compound; case; functional; remark; result
a Si dangling bond (backed by two Si and one O) near the interface of HfO2 on Si(001); 0.4 Å into the Si from interface 1, the upper (001) face of Si against HfO2, total charge 0, reaction: Si-H → bare Si + H on a nearby anion; RPBE; "one path at one site in one model; the products have a lower arrangement; the same calculation in HSE06 missed its lab check"; "reverse barrier 0.07 eV; E_FS − E_IS 1.49 eV"
formation of CH₂CNC* and CN* from CNC(CH₂)NC* on the (0001) facet of Ru already carrying 3.9 CN* per nm²; 1.02 nm² cell; optB88-vdW//rev-vdW-DF2; the same calculation in rev-vdW-DF2 missed its lab check on clean surfaces' barriers; ΔΔE_TS (covered − clean, each vs. gas phase) 0.53 eV